Computed values

## Cr6Ru (R-3)
r2SCAN results
energy of formation: 0.07 eV/atom

## (100)-oriented KRu4O8 surface (I4/m)
r2SCAN results
surface energy: 0.99 J/m2

## B1 LiBr
the RPA on the bulk modulus (on r²SCAN's orbitals) results
bulk modulus by the RPA: 30 GPa
observed: bulk modulus = 23.8 GPa (NaCl structure, 298 K, adiabatic)

## FeAl2Ge (Immm)
r2SCAN results
density: 4.60 g/cm³
cohesive energy: 3.96 eV/atom
states at Fermi level: 0.384 per eV per atom

## La4SbO4I (C2/m)
r2SCAN results
electronic permittivity by r2SCAN: 7.11

## Ba2Zn4Mn2As2Te5 (P-3m1)
r²SCAN+rVV10 results
net moment: 0.00 μB/atom

## AlTi3O6 (Cc)
r2SCAN results
shear modulus: 105 GPa
Young's modulus: 268 GPa

## BaCuO2 (C2)
r²SCAN+U results
largest atomic moment: 0.55 μB
magnetisation: 0.00 T
lead of parallel spins over the best other order: -63.8 meV per magnetic atom

## Lu7ZrFe8C8 (P-4m2)
r2SCAN results
calculated band gap: 0.00 eV

## Nb4Mo9N14 (P6_3/m)
r2SCAN results
shear modulus: 218.9 GPa
Young's modulus: 531 GPa

## SrGa2GeN4 (Cc)
r2SCAN results
density: 5.68 g/cm³
energy above competing phases: 56 meV/atom
cohesive energy: 4.45 eV/atom

## NiZrSnO6 (P2_12_12_1)
r²SCAN+U+rVV10 results
volume: 11.0 Å³/atom